Computed values

1. MnGa [R3̄m, No. 166]: GGA-PBEsol density of states within about 0.4 eV of the Fermi energy 0.914 states/eV per atom, spin polarization around the Fermi energy 23.13 %, maximum local spin moment 1.987 μ_B
2. CrPd14Ag [P4/mmm], neutral B interstitial, 32-atom cell: HSEsol density of states within about 0.4 eV of the Fermi energy 0.574 states/eV per atom, spin polarization around the Fermi energy 46.66 %, total spin magnetic moment of the cell 1.533 μ_B, maximum local spin moment 3.532 μ_B
3. MoNiCu₂ [P4mm, No. 99]: HSE06 density of states within about 0.2 eV of the Fermi energy 0.478 states/eV per atom, ⟨vF⟩ 5.025 10⁵ m/s
4. (001)-oriented Au₅Zn₂ surface [C2/c, No. 15], film 7.3 angstroms in thickness: HSE06 (remark: doubtful) density of states within about 0.2 eV of the Fermi energy 0.253 states/eV per atom
5. AgTlSnF₆ [P312, No. 149], neutral native Tl interstitial, supercell of 27 atoms: r²SCAN maximum atomic displacement in the host lattice 2.385 Å
6. Ti2Ga3 [P4/m], (110) surface, 17.6 Å film: GGA-PBEsol E_surf 2.2 J/m²
7. Hf2ZrTiO8 [P-42m], neutral F interstitial, 24-atom cell, from the pure elements: SevenNet-0 (machine-learned potential) E_form 0.2 eV
8. (010)-oriented CaInBr₃ surface [Cmcm, No. 63], film 13.8 angstroms in thickness: HLE17 VBM depth below vacuum 7.1 eV